formula  space group  case  functional  remark  result
Fr$_{2}$ScInCl$_{6}$  Fm-3m  -  PBEsol  without LO-TO splitting  top zone-centre optical mode 283 1/cm
Rh$_{2}$O$_{3}$(II)  -  (100) surface, film thickness 14.5 Å  CHGNet 0.3.0 (machine-learned potential)  -  γ$_{surf}$ 0.63 J/m2